First-principles data

PBEsol gives Ge1 In1 Sb1 Se4 [I-4m2, #119] an electronic density of states near the Fermi level (within about 0.2 eV) of 0.212 states/eV per atom.

PBE predicts that Li1 Pt2 Sn1 [P6_3/mmc, #194] (-0.75% isotropic strain within the (0001) plane) (remark: doubtful) has an electronic density of states near the Fermi level (within about 0.2 eV) of 0.392 states/eV per atom.

PBE gives ordered Si0.5Sn0.5 [I-4m2, #119] an electronic density of states near the Fermi level (within about 0.2 eV) of 0.414 states/eV per atom and a ⟨vF⟩ of 12.26 10⁵ m/s.

PBEsol predicts that Ti3Ni3Al2 [Pm] (+1% biaxial strain in the (001) plane) has an electronic density of states near the Fermi level (within about 0.2 eV) of 0.911 states/eV per atom, an energy relative to the unstrained structure of 1.525 meV per atom and a direction-averaged in-plane stress σip (positive for tension) of 1.707 GPa.